According to r2SCAN+rVV10, the point defect Ba_In in InP has an unpaired-electron count n_unp at a net charge of +1 of 0.0, an unpaired-electron count n_unp at a net charge of 0 of 1, an unpaired-electron count n_unp at a net charge of -1 of 0.0 and a Ba site-projected magnetic moment inside the PAW augmentation sphere, defect charge 0 of 0.04 μB.
According to r2SCAN+rVV10, the point defect Ta_i in InAs (remark: the spin is unsure; a lower state may be missing) has an unpaired-electron count n_unp at a net charge of +4 of 1, an unpaired-electron count n_unp at a net charge of +3 of 0.0 and a Ta site-projected magnetic moment inside the PAW augmentation sphere, defect charge +4 of 0.41 μB.
According to r2SCAN+rVV10, interstitial Cr in ZnTe (space group F-43m) (remark: a lower state may be missing; the guest may have taken a host atom's site) has an unpaired-electron count n_unp at a net charge of 0 of 4 and a Cr site-projected magnetic moment inside the PAW augmentation sphere, defect charge 0 of 3.43 μB.
According to r2SCAN+rVV10, the point defect Fe_i in 2H-WS2 (space group P63/mmc) (remark: a lower state may be missing) has an unpaired-electron count n_unp at a net charge of +1 of 3, an unpaired-electron count n_unp at a net charge of 0 of 2, an unpaired-electron count n_unp at a net charge of -1 of 1, an unpaired-electron count n_unp at a net charge of -2 of 0.0, a Fe site-projected magnetic moment inside the PAW augmentation sphere, defect charge +1 of 2.46 μB and a Fe site-projected magnetic moment inside the PAW augmentation sphere, defect charge 0 of 1.82 μB.
According to r2SCAN meta-GGA, the point defect Mg_Li in rhombohedral LiNbO3 (space group R3c) has an unpaired-electron count n_unp at a net charge of +1 of 0.0 and an unpaired-electron count n_unp at a net charge of 0 of 1.
At the r2SCAN meta-GGA level, the point defect C_i in CuAu-ordered Ga0.5Al0.5As (ordered alloy) (remark: the spin is unsure; a lower state may be missing) shows an unpaired-electron count n_unp at a net charge of +1 of 1, an unpaired-electron count n_unp at a net charge of 0 of 2, an unpaired-electron count n_unp at a net charge of -1 of 1, an unpaired-electron count n_unp at a net charge of -2 of 0.0, a C site-projected magnetic moment inside the PAW augmentation sphere, defect charge +1 of 0.34 μB and a C site-projected magnetic moment inside the PAW augmentation sphere, defect charge 0 of 0.42 μB.
According to r2SCAN+rVV10, Co on Mo's site in 2H-MoS2 (space group P63/mmc) has an unpaired-electron count n_unp at a net charge of 0 of 3, an unpaired-electron count n_unp at a net charge of -2 of 5, a Co site-projected magnetic moment inside the PAW augmentation sphere, defect charge 0 of 1.28 μB and a Co site-projected magnetic moment inside the PAW augmentation sphere, defect charge -2 of 2.43 μB.
According to r2SCAN meta-GGA, Ce on Si's site in α-quartz SiO2 (space group P3221) has an unpaired-electron count n_unp at a net charge of +2 of 0.0, an unpaired-electron count n_unp at a net charge of +1 of 1, an unpaired-electron count n_unp at a net charge of 0 of 0.0, an unpaired-electron count n_unp at a net charge of -1 of 1, a Ce site-projected magnetic moment inside the PAW augmentation sphere, defect charge +1 of -0.01 μB and a Ce site-projected magnetic moment inside the PAW augmentation sphere, defect charge -1 of 0.94 μB.